Computed values

Calculations on the 197Au Mössbauer effect in YPd3Au4 (I4/mmm, #139) with DFT (r2SCAN) yield an electric quadrupole splitting at the gold nucleus of -0.83 mm/s, an EFG tensor eigenvalue V_zz for Au of -7.81 ×10²¹ V/m² and an Au quadrupolar asymmetry parameter η_Q of 0.03.